First-principles data

MgCdZn2Se2S2 (space group C2) (under biaxial strain of -0.75% in the (001) plane) was studied in DFT-PBEsol, where its energy relative to the unstrained cell equals 0.657 meV/atom and its mean in-plane stress, positive in tension equals -0.614 GPa.
Ba3HfZr2O9 (space group P-3m1) (+1.12% [0001]/[11-20] shear strain) was studied in DFT-PBEsol, where its energy relative to the unstrained cell equals 0.635 meV/atom and its shear stress equals 1.249 GPa.
Within CHGNet 0.3.0 (machine-learned potential), silver aluminium oxide (space group P63/mmc) (under biaxial strain of -0.75% in the (11-20) plane) is found to have an energy relative to the unstrained cell of 1.098 meV/atom and a mean in-plane stress, positive in tension of -2.134 GPa.
Within DFT-r2SCAN, monoclinic copper germanium sulphide (under biaxial strain of +0.75% in the (001) plane) is found to have an energy relative to the unstrained cell of 1.076 meV/atom and a mean in-plane stress, positive in tension of 1.248 GPa.
Within r2SCAN+D3(BJ), Mo3S3Se2Te (space group P3m1) (-0.8% uniaxial strain along [1-100]) is found to have an energy relative to the unstrained cell of 0.709 meV/atom and a uniaxial stress, positive in tension of -1.467 GPa.
hafnium(IV) oxide (space group P42/nmc) (+2% uniaxial strain parallel to [110]) was studied in DFT-PBEsol, where its energy relative to the unstrained cell equals 5.998 meV/atom and its uniaxial stress, positive in tension equals 8.753 GPa.
chalcopyrite copper thiogallate (under biaxial strain of -1.5% in the (001) plane) was studied in MS-PBEl, where its energy relative to the unstrained cell equals 2.422 meV/atom and its mean in-plane stress, positive in tension equals -1.124 GPa.
SrCdAsI (space group R-3m) (under biaxial strain of -1% in the (0001) plane) was studied in r2SCAN+D3(BJ), where its energy relative to the unstrained cell equals 1.546 meV/atom and its mean in-plane stress, positive in tension equals -0.780 GPa.
Mg4SnSe2Te3 (space group R3m) (under biaxial strain of +2% in the (0001) plane) was studied in BEEF-vdW, where its energy relative to the unstrained cell equals 5.671 meV/atom and its mean in-plane stress, positive in tension equals 1.700 GPa.
Within DFT (LDA), Si7Ge9 (space group P3m1) (+2.4% uniaxial strain parallel to [0001]) is found to have an energy relative to the unstrained cell of 6.942 meV/atom and a uniaxial stress, positive in tension of 4.408 GPa.
Within PET-OMAD-S (machine-learned potential), Ga2AlAs3 (space group I-4m2) (under biaxial strain of +2% in the (001) plane) is found to have an energy relative to the unstrained cell of 5.367 meV/atom and a mean in-plane stress, positive in tension of 1.841 GPa.
Within BEEF-vdW, Mg6SeTe5 (space group R3) (under biaxial strain of +3% in the (10-10) plane) is found to have an energy relative to the unstrained cell of 10.71 meV/atom and a mean in-plane stress, positive in tension of 1.723 GPa.